B3PW91 gives NaBa3SrTa3O12 (R-3m) (remark: doubtful: it includes the strain energy of another functional's geometry) an enthalpy of mixing ΔH_mix from the Im-3m end members NaBa4Ta3O12 and NaSr4Ta3O12 of 1.548 meV/atom.